Computed values

Fe₃OF₅ (C2/m), at T = 300 K; r2SCAN+U; frequency at which the normalised accumulated lattice thermal conductivity for 100 nm crystallites reaches 50%: 90 cm-1; frequency at which the normalised accumulated lattice thermal conductivity for 100 nm crystallites reaches 90%: 215 cm-1
FeAu3O6 (C2/m), at 300 K; r2SCAN+U; frequency at which the normalised accumulated lattice thermal conductivity for 100 nm crystallites reaches 50%: 85 cm-1; frequency at which the normalised accumulated lattice thermal conductivity for 100 nm crystallites reaches 90%: 174 cm-1
Na₂UTe₂O₁₀ (C2/m), at T = 300 K; DFT (r2SCAN); frequency at which the normalised accumulated lattice thermal conductivity for 100 nm crystallites reaches 50%: 79 cm-1; frequency at which the normalised accumulated lattice thermal conductivity for 100 nm crystallites reaches 90%: 523 cm-1
LaInTe₂ (Amm2), at T = 300 K; r2SCAN+rVV10; frequency at which the normalised accumulated lattice thermal conductivity for 100 nm crystallites reaches 50%: 55 cm-1; frequency at which the normalised accumulated lattice thermal conductivity for 100 nm crystallites reaches 90%: 104 cm-1
Al₁₁O₁₅N (P1), at T = 300 K; DFT (r2SCAN); frequency at which the normalised accumulated lattice thermal conductivity for 100 nm crystallites reaches 50%: 151 cm-1; frequency at which the normalised accumulated lattice thermal conductivity for 100 nm crystallites reaches 90%: 319 cm-1
cobalt monogermanide (Pnma), at T = 300 K; DFT (r2SCAN); frequency at which the normalised accumulated lattice thermal conductivity for 100 nm crystallites reaches 50%: 120 cm-1; frequency at which the normalised accumulated lattice thermal conductivity for 100 nm crystallites reaches 90%: 226 cm-1
RbFe₂S₃ (Cmcm), at T = 300 K; DFT (r2SCAN); frequency at which the normalised accumulated lattice thermal conductivity for 100 nm crystallites reaches 50%: 82 cm-1; frequency at which the normalised accumulated lattice thermal conductivity for 100 nm crystallites reaches 90%: 193 cm-1
CuCoGeS₄ (Imma), at T = 300 K; DFT (r2SCAN); frequency at which the normalised accumulated lattice thermal conductivity for 100 nm crystallites reaches 50%: 78 cm-1; frequency at which the normalised accumulated lattice thermal conductivity for 100 nm crystallites reaches 90%: 194 cm-1
silver(I) tellurate (C2/m), at T = 300 K; DFT (r2SCAN); frequency at which the normalised accumulated lattice thermal conductivity for 100 nm crystallites reaches 50%: 105 cm-1; frequency at which the normalised accumulated lattice thermal conductivity for 100 nm crystallites reaches 90%: 305 cm-1
Sr₂AuP (P2₁/m), at T = 600 K; r2SCAN+rVV10; frequency at which the normalised accumulated lattice thermal conductivity for 100 nm crystallites reaches 50%: 37 cm-1; frequency at which the normalised accumulated lattice thermal conductivity for 100 nm crystallites reaches 90%: 137 cm-1
Ba₂SrTe₃ (P3̄m1), at T = 300 K; r2SCAN+rVV10; frequency at which the normalised accumulated lattice thermal conductivity for 100 nm crystallites reaches 50%: 58 cm-1; frequency at which the normalised accumulated lattice thermal conductivity for 100 nm crystallites reaches 90%: 91 cm-1
SrPdIrO₆ (P3̄1c), at T = 600 K; DFT (r2SCAN); frequency at which the normalised accumulated lattice thermal conductivity for 100 nm crystallites reaches 50%: 70 cm-1; frequency at which the normalised accumulated lattice thermal conductivity for 100 nm crystallites reaches 90%: 200 cm-1
ordered Mg₀.₂Cd₀.₈Te (I4̄m2), at T = 300 K; r2SCAN+rVV10; frequency at which the normalised accumulated lattice thermal conductivity for 100 nm crystallites reaches 50%: 32 cm-1; frequency at which the normalised accumulated lattice thermal conductivity for 100 nm crystallites reaches 90%: 87 cm-1
CsSmO₂ (P6₃/mmc), at T = 300 K; DFT (r2SCAN); frequency at which the normalised accumulated lattice thermal conductivity for 100 nm crystallites reaches 50%: 81 cm-1; frequency at which the normalised accumulated lattice thermal conductivity for 100 nm crystallites reaches 90%: 162 cm-1
FeGaRuO₆ (P3̄1c), at T = 300 K; r2SCAN+U; frequency at which the normalised accumulated lattice thermal conductivity for 100 nm crystallites reaches 50%: 89 cm-1; frequency at which the normalised accumulated lattice thermal conductivity for 100 nm crystallites reaches 90%: 207 cm-1
lithium diarsenate (P1̄), at T = 600 K; DFT (r2SCAN); frequency at which the normalised accumulated lattice thermal conductivity for 100 nm crystallites reaches 50%: 62 cm-1; frequency at which the normalised accumulated lattice thermal conductivity for 100 nm crystallites reaches 90%: 263 cm-1